Simulation summary

| crystal | case | method | remark | result |
|---|---|---|---|---|
| •C≡Si3 center with Cl added close to the interface of Al₂O₃ with (0001)-oriented 4H-SiC | distance from interface 2 1.1 Å, within 4H-SiC, (0001̄) C-face in contact with Al₂O₃ | HISS | one site in one model; the site was built around H, so may be tight; a lower structure may be missing; the passivant also bonds to other atoms; not checked against measurements | binding energy of Cl relative to a free Cl atom (positive if bound), charge state 0 before and after binding 0.40 eV; energy released on capture of an isolated chlorine atom from vacuum (E_F − E_V = 0 in 4H-SiC) 0.40 eV |
| Si dangling bond (backed by three N) after Cl addition, near the interface of Si₃N₄ on the polar faces of Al₀.₂₅Ga₀.₇₅N | 1.0 Å into amorphous Si₃N₄ from interface 2 (N face, (0001̄), of Al₀.₂₅Ga₀.₇₅N) | r²SCAN | one site in one model; the site was built around H, so may be tight; a lower structure may be missing; not checked against measurements | binding energy of Cl relative to a free Cl atom (positive if bound), charge state 0 before and after binding 3.84 eV; energy gain upon attaching an isolated chlorine atom with the electron chemical potential at the VBM of Al₀.₂₅Ga₀.₇₅N 1.30 eV; binding energy relative to an isolated Cl atom with the Fermi level at midgap of Al₀.₂₅Ga₀.₇₅N (positive = bound) 2.75 eV; Cl removal energy referenced to the free atom at E_F = E_v + E_g of Al₀.₂₅Ga₀.₇₅N (positive if bound) 3.84 eV |